Compound  System  Functional  Remark  Result
aqueous cleavage of the Si-O bond of Si(OH)3-OB(OH)3⁻ (a cluster model of borosilicate glass) by HO2⁻ (keeping its O-O bond)  3 additional explicit H₂O, etchant at 1 mol L⁻¹, associative reaction path  PBE0-D3(BJ)/SMD//B3LYP-D4  this method missed its lab check; the change with temperature is unreliable; continuum solvation is poor at so high a charge  log10 of the Eyring rate constant per bond (s⁻¹) at 80 °C and 1 M etchant 1.8
the aqueous cleavage of the Ge-O bond of Ge(OH)3-OSiH3 (a cluster model of SiGe's oxide) by acid hydrolysis with H3O⁺  no further explicit waters, etchant at 1 mol/L, associative path  LC-ωPBE-D3(BJ)/SMD//B3LYP-D4  this method missed its lab check; the change with temperature is unreliable; with so few waters the barrier may be far off  log10 of the Eyring rate constant per bond (s⁻¹) at 80 °C and 1 M etchant 3.5; log10 of the Eyring rate constant per bond (s⁻¹) at 160 °C and 1 M etchant 3.9
wet-etch reaction in which aqueous HF cleaves the P-O bond of PO(OH)$_{2}$-OSi(OH)$_{3}$ (a molecular model of phosphosilicate glass)  3 additional explicit H₂O, etchant at 1 mol L⁻¹, associative reaction path  ωB97M-V/SMD//B3LYP-D4  this method missed its lab check; the change with temperature is unreliable  log10 of the Eyring rate constant per bond (s⁻¹) at 80 °C and 1 M etchant -5.0
Ge–Si bond oxidation by aqueous H$_{2}$O$_{2}$/NH$_{3}$ in the GeH$_{2}$(OH)-SiH$_{3}$ cluster model of SiGe  3 additional explicit water molecules, 1 M preassociated etchant, stepwise oxidation  r2SCAN-D4/SMD//B3LYP-D4  this method missed its lab check; the change with temperature is unreliable; ωB97M-V's barriers for Ge and SiGe are far above those from measured etch rates  log10 of the Eyring rate constant per bond (s⁻¹) at 80 °C and 1 M preassociated etchant 4.6
aqueous-phase Ge–Ge cleavage reaction of Ge(OH)$_{2}$F-GeH$_{3}$ (a cluster model for Ge) with F⁻  3 additional explicit H₂O, etchant at 1 mol L⁻¹, associative reaction path  ωB97M-V/C-PCM//B3LYP-D4  this method missed its lab check; the change with temperature is unreliable; B3LYP-D4 and ωB97M-V disagree, so the saddle may be misplaced; a lower path may exist; ωB97M-V's barriers for Ge and SiGe are far above those from measured etch rates  log10 of the Eyring rate constant per bond (s⁻¹) at 80 °C and 1 M etchant -6.2
H$_{3}$PO$_{4}$-mediated Si–N bond cleavage in the SiF$_{3}$-NHSiH$_{3}$ cluster model of SiN_x in water  1 extra explicit H2O, 1 M etchant, associative mechanism  r2SCAN-D4/SMD//B3LYP-D4  this method missed its lab check; the change with temperature is unreliable; ωB97M-V's Si-N barriers are far below those from measured etch rates  log10 of the Eyring rate constant per bond (s⁻¹) at 80 °C and 1 M etchant 5.9; log10 of the Eyring rate constant per bond (s⁻¹) at 160 °C and 1 M etchant 6.9
the aqueous cleavage of the Si-N bond of SiF3-NHSi(CH3)3 (a cluster model of SiCN) by acid hydrolysis with H3O⁺  3 further explicit waters, etchant at 1 mol/L, associative path  PBE0-D3(BJ)/SMD//B3LYP-D4  this method missed its lab check; the change with temperature is unreliable; probably too high, as the hydronium must stay beside the bond; ωB97M-V's Si-N barriers are far below those from measured etch rates  log10 of the Eyring rate constant per bond (s⁻¹) at 80 °C and 1 M etchant 3.4; log10 of the Eyring rate constant per bond (s⁻¹) at 160 °C and 1 M etchant 3.3
aqueous cleavage of the Si-C bond of Si(OH)F2-CH2SiH3 (a cluster model of SiC or SiCO) by water (helped by NH3)  3 additional explicit H₂O, etchant at 1 mol L⁻¹, associative reaction path  LC-ωPBE-D3(BJ)/SMD//B3LYP-D4  this method missed its lab check; the change with temperature is unreliable  log10 of the Eyring rate constant per bond (s⁻¹) at 80 °C and 1 M etchant -9.4
the aqueous oxidation of the Si-Si bond of Si(OH)3-SiH2CH3 (a cluster model of carbon-doped silicon) by H2O2  3 further explicit waters, etchant at 1 mol/L, multistep oxidation  ωB97M-V/C-PCM//B3LYP-D4  this method missed its lab check; the change with temperature is unreliable  log10 of the Eyring rate constant per bond (s⁻¹) at 80 °C and 1 M etchant -3.8
aqueous cleavage of the Si-O bond of Si(OH)3-OPO(OH)2 (a cluster model of phosphosilicate glass) by HF with HCl  3 additional explicit water molecules, 1 M preassociated etchant, associative pathway  ωB97M-V/C-PCM//B3LYP-D4  this method missed its lab check; the change with temperature is unreliable  log10 of the Eyring rate constant per bond (s⁻¹) at 80 °C and 1 M preassociated etchant 5.3
aqueous-phase scission of the silicon–oxygen bond in Si(GeH$_{3}$)$_{3}$-OH (a molecular model for SiGe) by the HF$_{2}$⁻ ion  3 additional explicit H₂O, etchant at 1 mol L⁻¹, associative reaction path  LC-ωPBE-D3(BJ)/SMD//B3LYP-D4  this method missed its lab check; the change with temperature is unreliable  log10 of the Eyring rate constant per bond (s⁻¹) at 80 °C and 1 M etchant 3.5
cleavage of the W–O bond by H$_{3}$PO$_{4}$ in water for the WO$_{2}$(OH)-OWO$_{2}$OH cluster model of WO$_{3}$  no extra explicit H2O, [etchant] = 1 M, pathway where the new group coordinates to the metal first  ωB97M-V/C-PCM//B3LYP-D4  this method missed its lab check; the change with temperature is unreliable; rough, as its top isn't a saddle; the metal has fewer neighbors than in many solids, so may react far more easily than its film; the metal may hold too few waters; ωB97M-V's barriers on metals are below measured ones; forms with a further bridge, which can be much lower, were left out  log10 of the Eyring rate constant per bond (s⁻¹) at 80 °C and 1 M etchant 3.5; log10 of the Eyring rate constant per bond (s⁻¹) at 160 °C and 1 M etchant 5.2
the aqueous cleavage of the Si-N bond of Si(NH2)(OH)2-NHSiH3 (a cluster model of silicon nitride) by HF2⁻ with NH4⁺  3 further explicit waters, etchant at 1 mol/L, its parts already together, associative path  PBE0-D3(BJ)/SMD//B3LYP-D4  this method missed its lab check; the change with temperature is unreliable; probably overstates the barrier, as another protonated group would leave first; ωB97M-V's Si-N barriers are far below those from measured etch rates  log10 of the Eyring rate constant per bond (s⁻¹) at 80 °C and 1 M preassociated etchant 6.4
aqueous-phase Ta–O bond scission in the Ta$_{2}$O$_{5}$ cluster model TaO(OH)$_{2}$-OTaO(OH)$_{2}$ by CH3COOH  3 extra explicit H2O, [etchant] = 1 M, incoming ligand coordinates to the metal first  PBE0-D3(BJ)/SMD//B3LYP-D4  this method missed its lab check; the change with temperature is unreliable; the metal has fewer neighbors than in many solids, so may react far more easily than its film; the metal may hold too few waters; ωB97M-V's barriers on metals are below measured ones; forms with a further bridge, which can be much lower, were left out  log10 of the Eyring rate constant per bond (s⁻¹) at 80 °C and 1 M etchant 5.7
aqueous cleavage of the In-O bond of In(OH)2(H2O)-OSn(OH)3 (a cluster model of an oxide of In, Ga, Zn or Sn, such as IGZO or ITO) by F⁻  3 extra explicit H2O, [etchant] = 1 M, incoming ligand coordinates to the metal first  LC-ωPBE-D3(BJ)/SMD//B3LYP-D4  this method missed its lab check; the change with temperature is unreliable; the metal has fewer neighbors than in many solids, so may react far more easily than its film; the metal may hold too few waters; ωB97M-V's barriers on metals are below measured ones; forms with a further bridge, which can be much lower, were left out  log10 of the Eyring rate constant per bond (s⁻¹) at 80 °C and 1 M etchant 6.9
cleavage of the Hf–O bond by HCl in water for the Hf(OH)F$_{2}$-OHf(OH)$_{3}$ cluster model of HfO$_{2}$  1 M pre-complexed etchant, +3 explicit H2O, new metal-ligand bond forms first  ωB97M-V/C-PCM//B3LYP-D4  this method missed its lab check; the change with temperature is unreliable; the metal has fewer neighbors than in many solids, so may react far more easily than its film; the metal may hold too few waters; ωB97M-V's barriers on metals are below measured ones; forms with a further bridge, which can be much lower, were left out  log10 of the Eyring rate constant per bond (s⁻¹) at 80 °C and 1 M preassociated etchant 1.7
aqueous cleavage of the Si-O bond of SiF-O at a corner of the cube Si8O12, whose other corners bear H (a cluster model of SiO2) by F⁻  3 additional explicit H₂O, etchant at 1 mol L⁻¹, associative reaction path  r2SCAN-D4/SMD//B3LYP-D4  this method missed its lab check; the change with temperature is unreliable  log10 of the Eyring rate constant per bond (s⁻¹) at 80 °C and 1 M etchant 2.5
breaking of the Si-N bond of the SiN_x model cluster Si(NH$_{2}$)$_{3}$-NH$_{2}$ by the H$_{3}$PO$_{4}$/H$_{3}$O⁺ pair in water  3 additional explicit water molecules, 1 M preassociated etchant, associative pathway  PBE0-D3(BJ)/SMD//B3LYP-D4  this method missed its lab check; the change with temperature is unreliable; ωB97M-V's Si-N barriers are far below those from measured etch rates  log10 of the Eyring rate constant per bond (s⁻¹) at 80 °C and 1 M preassociated etchant 4.3; log10 of the Eyring rate constant per bond (s⁻¹) at 160 °C and 1 M preassociated etchant 6.1
the aqueous cleavage of the Si-O bond of Si(OH)3-OH by acid hydrolysis with H3O⁺  6 further explicit waters, etchant at 1 mol/L, associative path  PBE0-D3(BJ)/SMD//B3LYP-D4  this method missed its lab check; the change with temperature is unreliable; probably too high, as the hydronium must stay beside the bond  log10 of the Eyring rate constant per bond (s⁻¹) at 80 °C and 1 M etchant 1.8; log10 of the Eyring rate constant per bond (s⁻¹) at 160 °C and 1 M etchant 1.9
SiCN etching by aqueous HF$_{2}$⁻ plus NH$_{4}$⁺ (cluster Si(CH$_{3}$)(OH)$_{2}$-NHSiH$_{3}$, Si-N bond broken)  3 additional explicit water molecules, 1 M preassociated etchant, associative pathway  ωB97M-V/C-PCM//B3LYP-D4  this method missed its lab check; the change with temperature is unreliable; ωB97M-V's Si-N barriers are far below those from measured etch rates  log10 of the Eyring rate constant per bond (s⁻¹) at 80 °C and 1 M preassociated etchant 0.7
cleavage of the Mo–O bond by aqueous F⁻ in the MoO$_{2}$(OH)-OMoO$_{2}$OH cluster model of MoO$_{3}$  1 supplementary explicit water, [etchant] 1 mol/L, the new group coordinating to the metal as the first step  LC-ωPBE-D3(BJ)/SMD//B3LYP-D4  this method missed its lab check; the change with temperature is unreliable; the metal has fewer neighbors than in many solids, so may react far more easily than its film; the metal may hold too few waters; with so few waters the barrier may be far off; ωB97M-V's barriers on metals are below measured ones; forms with a further bridge, which can be much lower, were left out  log10 of the Eyring rate constant per bond (s⁻¹) at 80 °C and 1 M etchant 7.5
H2O attack on the Si–Si bond of the silicon model cluster SiH$_{3}$–SiH$_{3}$ in aqueous solution  no added explicit water, 1 mol L⁻¹ etchant, direct reaction path bypassing any adduct  DLPNO-CCSD(T)/CBS//B3LYP-D4 plus ωB97M-V/SMD solvation  this method missed its lab check; the change with temperature is unreliable  log10 of the Eyring rate constant per bond (s⁻¹) in pure water at 80 °C -15.4; log10 of the Eyring rate constant per bond (s⁻¹) in pure water at 160 °C -10.9
cleavage of the Mo–O bond by HCl in water for the MoO$_{2}$(OH)-OMoO$_{2}$OH cluster model of MoO$_{3}$  1 M pre-complexed etchant, +3 explicit H2O, new metal-ligand bond forms first  ωB97M-V/C-PCM//B3LYP-D4  this method missed its lab check; the change with temperature is unreliable; the metal has fewer neighbors than in many solids, so may react far more easily than its film; the metal may hold too few waters; ωB97M-V's barriers on metals are below measured ones; forms with a further bridge, which can be much lower, were left out  log10 of the Eyring rate constant per bond (s⁻¹) at 80 °C and 1 M preassociated etchant 8.3
the aqueous cleavage of the Si-O bond of Si(OH)3-OH by F⁻  4 further explicit waters, etchant at 1 mol/L, associative path  r2SCAN-D4/SMD//B3LYP-D4  this method missed its lab check; the change with temperature is unreliable  log10 of the Eyring rate constant per bond (s⁻¹) at 80 °C and 1 M etchant 2.7